Computed values

Calculations on intermetallic MgMoOs2 (Fm-3m) with r2SCAN+rVV10 yield a total magnetic moment per atom of 0.00 μ_B/atom. Calculations on the iron antimonide Fe3Sb (Pmmn) with r²SCAN (remark: the magnetic order is undecided) yield a total magnetic moment per atom of 1.93 μ_B/atom. With r²SCAN, we obtain for the lanthanum manganese nitride La3MnN5 (I4/mcm) a total magnetic moment per atom of 0.11 μ_B/atom. With HSE06+D3, we obtain for ZnAl2GeSb4 (I-42m) a total magnetic moment per atom of 0.00 μ_B/atom. With r²SCAN, we obtain for Sr3Ga2O6 (I4/mmm) a total magnetic moment per atom of 0.00 μ_B/atom. Calculations on ThCrAsO6 (P-31c) with r2SCAN+U yield a total magnetic moment per atom of 0.00 μ_B/atom. Calculations on intermetallic Li10Pd2Au3 (P6/mmm) with r²SCAN yield a total magnetic moment per atom of 0.00 μ_B/atom. With r²SCAN, we obtain for Sr2In3GaAs4 (P3m1) a total magnetic moment per atom of 0.00 μ_B/atom. Calculations on the potassium molybdenum oxide K3Mo2O7 (I4/mmm) with r2SCAN+rVV10 yield a total magnetic moment per atom of 0.00 μ_B/atom. With r2SCAN+rVV10, we obtain for CoSbS (Pca21) a total magnetic moment per atom of 0.00 μ_B/atom. With r2SCAN+rVV10, we obtain for PbHgS (P21/m) a total magnetic moment per atom of 0.00 μ_B/atom. Calculations on Rb2OHI (P4mm) with r2SCAN+rVV10 yield a total magnetic moment per atom of 0.00 μ_B/atom.